When Rb2ZrF6 (P-3m1) is calculated with PBE0, the calculated band-gap energy is 10.00 eV.
When CsMnCrF6 (P4122) is calculated with r2SCAN+U, the calculated band-gap energy is 2.55 eV.